DFT results

- ScIrAs in P-62m, no. 189: PET-MAD-S 1.6 (machine-learned potential) (remark: without LO-TO splitting) highest optical phonon frequency at Γ 269 1/cm
- Hf3Mo2CrN6 in P3m1, no. 156, uniaxial [11-20] strain of +2%: SevenNet-l3i5 (machine-learned potential) (remark: not the ground state) mean atomic volume 10.9 Å3/atom
- Pt2Re2S7Se in P3m1: PBE+D3(BJ) net magnetization 0.05 μ_B/atom
- Mg2SSe in R3m, no. 160: PBE0@PBE computed Eg^dir 4.371 eV
- BaFe2PAs in I4mm, no. 107, +1.5% (110) biaxial strain: DFT-PBEsol a-axis lattice constant 3.846 Å, c-axis lattice parameter 12.45 Å, theoretical density 6.403 g cm⁻³, ⟨dNN⟩ 2.434 Å, minimum first-shell distance around Ba 3.321 Å, maximum first-shell Ba–neighbour separation r_max 4.276 Å
- Se in P3121, no. 152, uniaxial [0001] strain of +1.5%: PBE+D3(BJ) a-axis lattice constant 4.031 Å, c-axis lattice parameter 5.208 Å, theoretical density 5.369 g cm⁻³, ⟨dNN⟩ 2.449 Å, minimum first-shell distance around Se 2.449 Å, maximum first-shell Se–neighbour separation r_max 2.449 Å; vs measured: unstrained Se (gray, P3121): a = 4.36, c = 4.95 Å (298 K); unstrained Se (grey, P3121): density = 4.8 g/cm³ (298 K)
- RePd9 in P-6m2, no. 187: DFT (LDA) mean atomic volume 14.2 Å3/atom
- BaAl2ZrO6 in P4/mmm: HSE06@PBE computed VBM–CBM gap 3.60 eV
- BiInH6 in I4/mmm, no. 139: DFT (r2SCAN) computed VBM–CBM gap 0.00 eV
- InGaAl2Se6 in R3, no. 146, under +3.38% shear between [0001] and [1-100]: HSE06@PBE computed Eg^dir 1.121 eV
- CdHgSeTe in P3m1: PET-OMAD-S (machine-learned potential) lowest zone-centre optic mode frequency (negative when imaginary) 21.84 1/cm
- Cd2TeSe in P4mm, no. 99: PET-OMAD-S (machine-learned potential) (remark: doubtful: it includes the strain energy of another functional's geometry) ΔHf -0.32 eV/atom
- Li4NBr in P-43m: DFT-PBEsol (remark: doubtful) εs 30.7
- Ba2TiSnO6 in P4/mmm, -1.5% biaxial strain in the (001) plane: DFT-PBEsol computed Eg^dir 2.103 eV
- SnPt3S2Se6, sheet, -0.8% uniaxial strain along a shortest lattice vector: DFT-PBE VBM depth below vacuum 5.40 eV
- HfZr3O8 in P-42m, +2% biaxial strain in the (001) plane: DFT (LDA) mean atomic volume 11.0 Å3/atom